Calculated properties

At the hybrid DFT (HSE06) level, N substituting for O (next to 2 Pt) in Ca2PtO4 (Pbam) (1 in 16) shows a substitution energy of 3.5 eV.

According to rVV10, P on the S site (next to 3 Pt) in Sn$_{2}$Pt$_{3}$S$_{2}$Se$_{8}$ (P3m1) (site fraction 1/6) has a substitution energy of 0.4 eV.

According to PET-OMAD-S (machine-learned potential), Ge substituting for Si (5-fold site) in SrNiSi3 (I4mm) (1 in 27) has a substitution energy of 0.0 eV.

At the DFT (r2SCAN) level, Hf on the Ti site in L12 TiAl$_{3}$ (site fraction 1/8) shows a substitution energy of 0.1 eV.

According to MS0, S substituting for O in La3GaO (R-3m) (1 in 7) (remark: doubtful: it includes the strain energy of another functional's geometry) has a substitution energy of 3.4 eV.

At the DFT (PBEsol) level, O on the C site (next to 6 Zr) in ZrTaCSn (P$\bar{3}$m1) (site fraction 1/8) shows a substitution energy of -2.9 eV.

According to hybrid DFT (HSE06), Ba substituting for Rb in CsRbBr2F2 (I4mm) (1 in 5) has a substitution energy of -3.1 eV.

According to r²SCAN+SOC, C on the N site (next to 3 Ta and 3 Ti) in Ti$_{2}$TaW$_{2}$N$_{5}$ (P3m1) (site fraction 1/20) (remark: doubtful: it includes the strain energy of another functional's geometry) has a substitution energy of 1.9 eV.

At the DFT (PBEsol) level, Ga substituting for Sb in NiAs-type CoSb (P63/mmc) (1 in 16) shows a substitution energy of 0.3 eV.

According to DFT-LDA, Zn on the Mg site in CaMgP (I4/mmm) (site fraction 1/10) has a substitution energy of 0.2 eV.

According to DFT (PBEsol), As on the N site (site 2 of 2) in LiCaGaN$_{2}$ (P2$_{1}$/c) (site fraction 1/16) has a substitution energy of 2.2 eV.

At the rVV10 level, I on the S site in GaS (R$\bar{3}$m) (site fraction 1/14) shows a substitution energy of 1.9 eV.

At the r²SCAN+SOC level, Nb on the Ta site in TaIrSi (Pnma) (site fraction 1/8) (remark: doubtful: it includes the strain energy of another functional's geometry) shows a substitution energy of -0.2 eV.

At the SCAN+rVV10 level, Sr on the Ca site in brownmillerite-type Ca$_{2}$Al$_{2}$O$_{5}$ (site fraction 1/8) (remark: doubtful: it includes the strain energy of another functional's geometry) shows a substitution energy of 0.5 eV.

At the DFT (r2SCAN) level, Hg on the Ag site in NaAg$_{3}$TiTe$_{4}$ (P$\bar{4}$3m) (site fraction 1/12) shows a substitution energy of 0.7 eV.

At the PET-OMat-S (machine-learned potential) level, Ni on the Fe site in L12 FePd$_{3}$ (Pm$\bar{3}$m) (site fraction 1/8) shows a substitution energy of 0.5 eV.

At the DFT-LDA level, Ti on the Ga site (site 1 of 2) in SrGa$_{4}$O$_{7}$ (C2/c) (site fraction 1/8) (remark: doubtful: it includes the strain energy of another functional's geometry) shows a substitution energy of -2.2 eV.

According to DFT (r2SCAN), Al on the Ga site in SrGaSi (P$\bar{6}$m2) (site fraction 1/8) has a substitution energy of 0.3 eV.

According to hybrid DFT (HSE06), Si on the In site in Mg$_{2}$TiRh$_{4}$In (P4/mmm) (site fraction 1/4) has a substitution energy of -0.9 eV.

At the optB88-vdW level, Nb on the Hf site in HfNiP (Pnma) (site fraction 1/8) (remark: doubtful: it includes the strain energy of another functional's geometry) shows a substitution energy of 0.7 eV.

According to DFT (r2SCAN), Ta on the Nb site in NbMoRuC (P$\bar{6}$m2) (site fraction 1/8) has a substitution energy of -0.1 eV.

At the hybrid DFT (HSE06) level, P substituting for Se in Cd8SeTe7 (P3m1) (1 in 4) (remark: doubtful: it includes the strain energy of another functional's geometry) shows a substitution energy of 2.5 eV.

According to BEEF-vdW, Pt on the Pd site in PdCuZn$_{2}$ (P4/mmm) (site fraction 1/8) has a substitution energy of -0.1 eV.

At the MACE-MPA-0 (machine-learned potential) level, Cr on the In site (11-fold site) in Ni$_{2}$In$_{3}$ (P$\bar{3}$m1) (site fraction 1/18) shows a substitution energy of 1.3 eV.